DFT results

| formula | symmetry | system | functional | remark | result |
|---|---|---|---|---|---|
| hydroxyl-covered monoclinic ZrO2(-111) with a bridging OH density of 4.5 × 10¹⁴ cm⁻² | - | surface Zr atom (bonded to 6 O, and to N of the adsorbate; 1.5 Å below the adsorbate-free surface's top heavy atom) beside intact adsorbed pyridine, surface coverage 0.75 nm⁻² | r2SCAN+rVV10 | - | length of the shortest zirconium–oxygen bond 2.05 Å; longest Zr–O bond 2.34 Å; bond length between surface Zr and adsorbate N 2.51 Å |
| Si4O5N2/Si(001) interface | - | Si dangling bond (backed by three Si, a centre of the Pb family) near the interface, 0.9 Å into the Si from interface 1, total charge 0, reaction: Si• + HF → Si-F + H | r²SCAN | one path at one site in one model; the released atom ends up bonded, not free; not checked against measurements | energy difference between final and initial states, E_f − Ei -0.65 eV |
| 4H-SiC | P63mc | interstitial B, net spin 0 μB at charge +3 and 1 μB at charge +2, in a metastable form at charge +3 | HISS | such values missed their lab check | Eem for electron capture at q = +3 (vertical, if radiative) 2.09 eV; vertical photoionisation energy for electron release from charge state +2 3.23 eV; classical (Franck-Condon) emission energy for radiative hole capture at charge +2 0.46 eV; E_opt (vertical), hole photoionization to the valence band from charge +3 1.59 eV |
| clean Ru(0001) single-crystal surface | - | ordered monolayer of the phosphonic acid C6H7O3P (R-PO(OH)2 → RPO3H* + ½ H2, R = phenyl), areal density 3.17 nm⁻², 1-molecule supercell | r2SCAN+rVV10 on rev-vdW-DF2 geometries | this kind of calculation missed its lab check; such changes were mostly too negative | work function shift ΔΦ on coating -2.53 eV |
| SiN surface species on an WSi2(112) slab (tetragonal, Si-terminated) | - | - | rev-vdW-DF2 | the surface itself rearranges | shortest N–Si bond length between adsorbate and surface 1.81 Å; shortest N–W bond length between adsorbate and surface 2.25 Å; shortest adsorbate-surface Si-Si bond length 2.45 Å; shortest Si–W bond length between adsorbate and surface 2.70 Å; d(N–Si) in the adsorbate 1.88 Å |
| amorphous In-Ga-Zn oxide (In:Ga:Zn = 3:1:1) | - | O atom (bonded to 3 In and 1 Zn at 2.07 to 2.15 Å), defect-free, quenched sample 4 | r²SCAN | such values missed their lab check; a learned potential made the glass | nuclear quadrupole coupling constant C_Q of ¹⁷O 2.87 MHz; electric field gradient asymmetry parameter 0.78 |
| aqueous conversion of [Sr(H3SiO4)(H2O)6]⁺ (distorted dodecahedral, singlet, ligand bound by 1 O and 1 OH, protonated at O ×2 and coordinated O) to [Sr(H3SiO4)(H2O)6]⁺ (pentagonal bipyramidal, singlet, ligand bound by 1 O, protonated at O ×3) | - | ligand, in any protonation state: silicate | PBE0-D3(BJ)/SMD//B3LYP-D4 with no outer waters | not checked against measurements | change in standard Gibbs free energy at 25 °C 4.1 kJ mol⁻¹ |
| the gas-phase dissociative electron attachment e⁻ + MoF5(NHMe) → MoF4(NHMe)⁻ + F | - | - | ωB97M-V//ωB97X-D3(BJ) | not checked against measurements | thermochemical threshold Eth(0 K) 0.61 eV |